DFT results

1. HoAg2Si2 in I4/mmm, #139: r2SCAN ρ_calc 7.99 g/cc, ΔE vs. competing phases -11 meV/atom, DOS at EF 0.19 per eV per atom